{"compound": "YTaRu₄Ge₂", "space_group": "P4/mmm", "method": "r²SCAN", "net spin moment [μ_B/atom]": 0.00}
{"compound": "Sr₄Ti₄O₁₁", "space_group": "Amm2", "method": "r²SCAN", "remark": "the magnetic order is undecided", "net spin moment [μ_B/atom]": 0.10}
{"compound": "Ca₂Pd₁₂Cd₂BN", "space_group": "P4̄m2", "method": "r²SCAN", "net spin moment [μ_B/atom]": 0.00}
{"compound": "TiSnS₄", "space_group": "P3̄m1", "method": "r²SCAN+rVV10", "net spin moment [μ_B/atom]": 0.00}